Simulation summary

compound, symmetry, case, functional, remark, C_Q(¹⁷O) [MHz], site spin magnetisation (Voronoi-cell integration) [electrons]
alpha-quartz SiO2, P3221, "C on Si's site next to C on Si's site, charge +1, spin 1/2, about C1 symmetry, nucleus: O with 2 Si at 1.60 to 1.61 Å, 2.6 Å from the atom with the most spin", r²SCAN on HSE06 geometries, -, -5.04, 0.020
orthorhombic hafnium(IV) oxide, No. 29, "Al-on-Hf substitution, charge +1, spin 1, about C1 symmetry, nucleus: O with 3 Hf at 2.04 to 2.12 Å, 2.65 Å from the atom with the most spin", r²SCAN on HSE06 geometries, "a lower, rearranged state exists; the electron may be partly the host's own", 0.89, 0.047